First-principles data

compound  symmetry  system  theory  remark  E_vac − E_CBM [eV]
CdHgTe2  -  slab cut parallel to the (001) plane, around 12 Å in thickness, indices relative to the ordered structure's axes, outermost Te exchanged for S  HSE12s  -  4.08
MgZnS2(11-20) surface  P3m1, trigonal  7.8 Å thick  r2SCAN  -  2.98
HgZnTe2(110) surface  I-42d, tetragonal  13.4 Å thick  HSE12s  -  3.87
Sr2Au2PAs(11-20) surface  P-6m2, hexagonal  4.4 Å thick  optB88-vdW  -  3.21
Mo2SeS3  Pm  sheet, 2 layers  LDA  doubtful  4.82
Ba2CaAg2S4(010) surface  C2/m, monoclinic  4.0 Å thick  vdW-DF-C09  -  1.52
MgCdHg2Te4(11-20) surface  R3m, rhombohedral  4.6 Å thick  r2SCAN  -  3.43
CdInAsS  R3m  (11-20) surface, 8.5 Å film  r²SCAN+SOC  -  4.00